First-principles data

Formula  Symmetry  Case  Theory  Result
(100) Au1 C1 Zr2 surface  Cmcm  film thickness 4.9 Å  DFT (r2SCAN)  mean nearest-neighbor separation 2.369 Å; separation of the film's two opposite outermost atomic planes 3.368 Å; minimum interatomic distance 2.151 Å
(110) Ba2 Nb2 O7 surface  C2/m  film thickness 6.2 Å  hybrid DFT (HSE06)  mean nearest-neighbor separation 1.959 Å; separation of the film's two opposite outermost atomic planes 4.695 Å; minimum interatomic distance 1.800 Å
(100) Ba1 Bi1 F1 S2 surface  P4/nmm  film thickness 4.2 Å  hybrid DFT (HSE06)  mean nearest-neighbor separation 2.518 Å; separation of the film's two opposite outermost atomic planes 4.515 Å; minimum interatomic distance 2.425 Å
(11-20) Ag3 Cu1 surface  R-3m  film thickness 5.6 Å  DFT (r2SCAN)  mean nearest-neighbor separation 2.656 Å; separation of the film's two opposite outermost atomic planes 4.249 Å; minimum interatomic distance 2.407 Å
(001) V surface  Pm-3n  film thickness 6.5 Å  DFT (r2SCAN)  mean nearest-neighbor separation 2.400 Å; separation of the film's two opposite outermost atomic planes 4.902 Å; minimum interatomic distance 2.219 Å
TiTaSn  I4/mmm  (001) surface, 21.9 Å film  DFT (r2SCAN)  mean nearest-neighbor separation 2.817 Å; separation of the film's two opposite outermost atomic planes 19.28 Å; minimum interatomic distance 2.810 Å
(100) Au1 Li1 S2 surface  C2/m  film thickness 6.7 Å  hybrid DFT (HSE06)  mean nearest-neighbor separation 2.378 Å; separation of the film's two opposite outermost atomic planes 5.113 Å
Cr1 P1  -  film, in (100) orientation,, ~9 Å thick, outermost Cr replaced by Mn  DFT-PBEsol  mean nearest-neighbor separation 2.277 Å; out-of-plane distance between the outermost atoms 7.808 Å; nearest-neighbor distance between a substituted site and the rest of the film 2.228 Å